{"formula": "a-Ga-Zn-O (cation ratio Ga:Zn = 5:1)", "case": "Ga atom (with a share of the trapped electrons; neighbours O at 1.88, 1.89 and 1.90 Å; nearest metal Ga at 2.51 Å; 2.52 Å from the defect) at interstitial H (charge -1; as a hydroxyl; nearest metals Zn at 2.5 Å, Ga at 2.5 Å, Ga at 2.5 Å, Ga at 2.6 Å and Ga at 2.8 Å)", "xc": "r²SCAN", "remark": "such values missed their lab check; a learned potential made the glass; metals trap two of the electrons; includes a lasting rearrangement of the glass", "⁷¹Ga quadrupolar coupling constant C_Q [MHz]": -22.7, "electric field gradient asymmetry parameter": 0.22}
{"formula": "a-In-Ga-O (cation ratio In:Ga = 1:2)", "case": "Ga atom (bonded to 4 O; 2.38 Å from the defect) at interstitial H (charge +1; as a hydroxyl; nearest metals Ga at 2.4 Å, Ga at 2.5 Å, In at 2.6 Å, Ga at 2.9 Å and In at 3.3 Å)", "xc": "LAK on r2SCAN geometries", "remark": "such values missed their lab check; a learned potential made the glass; includes a lasting rearrangement of the glass", "⁷¹Ga quadrupolar coupling constant C_Q [MHz]": 8.9}